Calculated properties

Within r²SCAN+rVV10, a shorted capacitor of wurtzite Al0.67Sc0.33N (0001) between Ti-ended TiN(111) electrodes (8 cation planes thick, ordered alloy with zigzag chains of the rarer cation, rock-salt TiN strained to fit the film, abrupt single-domain model, with 1 N removed and 1 O added for each outermost cation at its top interface, polarized toward the top interface, at the interface that the polarization points away from) (remark: not checked against measurements; the electrode is strained by up to 5.6%) is found to have an areal density of N(film)–Ti(electrode) contacts of 25.3 per nm², a smallest interatomic separation between film-side N and electrode-side Ti of 2.26 angstrom, a ⟨d⟩ of N(film)–Ti(electrode) contacts of 2.32 angstrom, an areal density of Al(film)–Ti(electrode) contacts of 14.5 per nm², a smallest interatomic separation between film-side Al and electrode-side Ti of 2.62 angstrom and a ⟨d⟩ of Al(film)–Ti(electrode) contacts of 2.86 angstrom.

a short-circuited TiN(111)/AlN(0001)/TiN(111) capacitor with a wurtzite film and Ti-terminated electrodes (8 cation planes thick, rock-salt TiN strained to fit the film, abrupt single-domain model, with 1 N added for each outermost cation at its top interface, polarized away from the top interface, at the interface that the polarization points away from) was studied in r²SCAN+rVV10 (remark: not checked against measurements; an electrode reconstructed), where its areal density of N(film)–Ti(electrode) contacts equals 44.0 per nm², its smallest interatomic separation between film-side N and electrode-side Ti equals 1.87 angstrom, its ⟨d⟩ of N(film)–Ti(electrode) contacts equals 1.89 angstrom, its areal density of Al(film)–Ti(electrode) contacts equals 24.0 per nm², its smallest interatomic separation between film-side Al and electrode-side Ti equals 3.13 angstrom and its ⟨d⟩ of Al(film)–Ti(electrode) contacts equals 3.13 angstrom.